1. Zr2HfN3 (space group Immm): r2SCAN average DOS within approximately ±0.2 eV of the Fermi level 0.315 states/eV per atom, Drude plasma energy ħω_p averaged over directions 8.145 eV, ⟨ρλ⟩ (orientational average) 7.418 10⁻¹⁶ Ω m²
2. A15 V3Ge (space group Pm-3n), -2.4% uniaxial strain along [110]: HSE06 average DOS within approximately ±0.2 eV of the Fermi level 0.764 states/eV per atom, elastic strain energy -0.328 meV/atom, applied uniaxial stress (σ > 0 for tension) -2.541 GPa
3. tin selenide (SnSe) (space group P3m1, #156), biaxially strained by -2.4% in the (0001) plane: r²SCAN+rVV10 average DOS within approximately ±0.2 eV of the Fermi level 0.035 states/eV per atom, elastic strain energy 6.648 meV/atom, avg. in-plane stress (+ = tension) -1.516 GPa
4. LaMnPb (space group P4/nmm, #129): PBEsol (remark: not the ground state) average DOS within approximately ±0.2 eV of the Fermi level 0.934 states/eV per atom, spin polarisation near the Fermi level -38.32 %, Voigt–Reuss–Hill shear modulus 19.52 GPa, Young's modulus (Voigt–Reuss–Hill average) 52.89 GPa, C11 107.1 GPa, C12 36.14 GPa
5. SrRhGa (space group P4/nmm, #129), biaxially strained by -0.75% in the (001) plane: LDA average DOS within approximately ±0.2 eV of the Fermi level 0.323 states/eV per atom, elastic strain energy 1.159 meV/atom, avg. in-plane stress (+ = tension) -0.970 GPa
6. Zr4SeS (space group P-6m2): r2SCAN (remark: doubtful: the average over energy may be far from the value at the Fermi level itself, and can even change the other way) average DOS within approximately ±0.2 eV of the Fermi level 0.493 states/eV per atom
7. Ga4AsBi3 (space group I-42m): PBEsol average DOS within approximately ±0.2 eV of the Fermi level 0.062 states/eV per atom
8. Ca₂Mg₃La (space group P4/mmm, #123): SCAN+rVV10 average DOS within approximately ±0.2 eV of the Fermi level 0.948 states/eV per atom
9. TiSnSe4 (space group C2/m): r²SCAN+D3(BJ) average DOS within approximately ±0.2 eV of the Fermi level 0.275 states/eV per atom, Voigt–Reuss–Hill shear modulus 16.99 GPa, Young's modulus (Voigt–Reuss–Hill average) 43.59 GPa, ν_H 0.283
10. LiPd₂Sn (space group Fm3̄m, #225), constrained to the ZrPd₂Sn lattice: BEEF-vdW average DOS within approximately ±0.2 eV of the Fermi level 0.463 states/eV per atom, Fermi velocity averaged over the Fermi surface 7.712 10⁵ m/s
11. W₃Cr₅ (space group P4/mmm, #123), constrained to the V₃Cr₅ lattice: HSE06 average DOS within approximately ±0.2 eV of the Fermi level 0.430 states/eV per atom
12. TiWCu₂Ge₄ (space group P4mm, #99): r²SCAN-L average DOS within approximately ±0.2 eV of the Fermi level 0.313 states/eV per atom